Computed values

1. GaIn4ScN6 in C2/m, neutral point defect N_i, 24-atom cell: PBEsol (remark: doubtful) net magnetic moment of the simulation cell (spin only) 0.498 μ_B, maximum local spin moment 0.110 μ_B
2. B1 MgO, neutral point defect V_O, 54-atom cell, Mg-rich: r2SCAN defect formation energy 1.46 eV
3. Mo3CP2 in R32: PET-MAD-S 1.6 (machine-learned potential) Hill-averaged shear modulus G_H 157.6 GPa, Hill Young's modulus E_H 388.3 GPa, elastic constant C11 399.7 GPa, elastic constant C12 106.6 GPa, elastic constant C13 173.9 GPa, elastic constant C33 498.5 GPa
4. (110)-oriented CsCl-type RuAl surface, 4.2 Å film: RPBE vacuum work function 4.64 eV